Task: estimate the r2SCAN+rVV10 result for boron atom replacing sulfur in a free-standing 2H-MoS2 monolayer (remark: not checked against measurements).
Answer: formation energy when neutral (from α-B and α-S) 4.10 eV

Q: What does rev-vdW-DF2 give for Ga on B's site in free-standing monolayer h-BN (remark: depends on the cell's size; a lower bound, as the guest's own compounds aren't counted; not checked against measurements)?
A: The E^f[D^0] at the B-rich limit, with solid Ga as the Ga reservoir is 4.25 eV and the E^f[D^0] at the N-rich limit, with solid Ga as the Ga reservoir is 1.70 eV.

Q: What does HSE06 give for Ge on Sn's site beside a vacancy of S in free-standing monolayer 1T-SnS2 (remark: a lower bound, as the guest's own compounds aren't counted; not checked against measurements)?
A: The defect formation energy in the neutral charge state, Sn-rich limit, bulk diamond-cubic Ge as the Ge reservoir is 1.60 eV and the defect formation energy in the neutral charge state, S-rich limit, bulk diamond-cubic Ge as the Ge reservoir is 0.92 eV.

Task: estimate the rev-vdW-DF2 result for Au adatom on free-standing monolayer InSe (remark: not checked against measurements).
Answer: E_form (neutral, fcc Au reference) 2.03 eV

Task: estimate the HSE06 result for Ge on Se's site in free-standing monolayer 2H-MoSe2 (remark: not checked against measurements).
Answer: formation energy when neutral (from diamond-structure Ge and solid Se) 3.00 eV

Task: estimate the HSE06 result for Cu on W's site in free-standing monolayer 2H-WS2 (remark: not checked against measurements).
Answer: neutral-state formation energy (reference phases: FCC Cu, BCC W) 6.19 eV

Task: estimate the rev-vdW-DF2 result for vacancy–substitutional complex V_Se–Mo_W in a freestanding 2H-WSe2 sheet (remark: not checked against measurements).
Answer: formation energy when neutral (from bcc Mo, bcc W and solid Se) 2.33 eV

Task: estimate the rev-vdW-DF2 result for vacancy–substitutional complex V_Te–Ti_Mo in a freestanding 2H-MoTe2 sheet (remark: a lower bound, as the guest's own compounds aren't counted; not checked against measurements).
Answer: E^f[D^0] at the Mo-rich limit, with hcp Ti as the Ti reservoir 1.44 eV and E^f[D^0] at the Te-rich limit, with hcp Ti as the Ti reservoir 1.17 eV

Task: estimate the r2SCAN+rVV10 result for substitutional defect Nb_Hf in an unsupported 1T-HfS2 sheet one monolayer thick (remark: not checked against measurements).
Answer: formation energy when neutral (from bcc Nb and hcp Hf) 2.43 eV

Task: estimate the r2SCAN+rVV10 result for substitutional defect Cl_S in an unsupported GaS sheet one monolayer thick (remark: a lower bound, as the guest's own compounds aren't counted; not checked against measurements).
Answer: defect formation energy in the neutral charge state, Ga-rich limit, Cl2 gas as the Cl reservoir -0.30 eV and defect formation energy in the neutral charge state, S-rich limit, Cl2 gas as the Cl reservoir 1.16 eV

Q: What does rev-vdW-DF2 give for tellurium atom replacing tungsten in a free-standing 2H-WTe2 monolayer (remark: not checked against measurements)?
A: The formation energy when neutral (from solid Te and bcc W) is 3.26 eV.

Task: estimate the HSE06 result for substitutional defect S_Se in an unsupported 1T-PtSe2 sheet one monolayer thick (remark: a hybrid suits the metal reservoir poorly; a lower bound, as the guest's own compounds aren't counted; not checked against measurements).
Answer: E_form (neutral, Pt-rich, α-S reservoir) -0.69 eV and E_form (neutral, Se-rich, α-S reservoir) 0.09 eV

Q: What does r2SCAN+rVV10 give for substitutional defect F_O in an unsupported SnO sheet one monolayer thick (remark: not checked against measurements)?
A: The formation energy when neutral (from F2 gas and O2 gas) is 0.31 eV.

Task: estimate the rev-vdW-DF2 result for substitutional defect O_S in an unsupported 1T-PtS2 sheet one monolayer thick (remark: not checked against measurements).
Answer: charge-neutral formation energy with respect to O2 gas and α-sulfur -0.01 eV

Task: estimate the rev-vdW-DF2 result for substitutional defect Hf_Se in an unsupported 1T-HfSe2 sheet one monolayer thick (remark: depends on the cell's size; the same atoms are lower as another defect; not checked against measurements).
Answer: formation energy when neutral (from hcp Hf and solid Se) 4.56 eV, formation energy at q = 0 under hafnium-rich conditions 2.65 eV and formation energy at q = 0 under selenium-rich conditions 8.39 eV

Q: What does rev-vdW-DF2 give for S on Ge's site in free-standing monolayer GeS (puckered) (remark: the same atoms are lower as another defect; not checked against measurements)?
A: The formation energy when neutral (from α-S and diamond-structure Ge) is 1.55 eV, the formation energy at q = 0 under germanium-rich conditions is 2.01 eV and the formation energy at q = 0 under sulfur-rich conditions is 1.08 eV.

Task: estimate the rev-vdW-DF2 result for C replacing one S atom in an isolated Janus MoSSe monolayer of 2H type (remark: not checked against measurements).
Answer: formation energy when neutral (from graphite and α-S) 3.72 eV

Q: What does HSE06 give for monolayer puckered SnSe (free-standing) containing Sb_Sn (remark: a lower bound, as the guest's own compounds aren't counted; not checked against measurements)?
A: The E^f[D^0] at the Sn-rich limit, with solid Sb as the Sb reservoir is 1.32 eV and the E^f[D^0] at the Se-rich limit, with solid Sb as the Sb reservoir is 0.53 eV.

Q: What does r2SCAN+rVV10 give for O on S's site in free-standing monolayer 1T-ZrS2 (remark: not checked against measurements)?
A: The charge-neutral formation energy with respect to O2 gas and α-sulfur is -2.47 eV.

Task: estimate the r2SCAN+rVV10 result for Au at the Pd site of monolayer PdS2 in the pentagonal phase (free-standing) (remark: a lower bound, as the guest's own compounds aren't counted; not checked against measurements).
Answer: defect formation energy in the neutral charge state, S-rich limit, bulk fcc Au as the Au reservoir 0.82 eV and defect formation energy in the neutral charge state, Pd-rich limit, bulk fcc Au as the Au reservoir 1.47 eV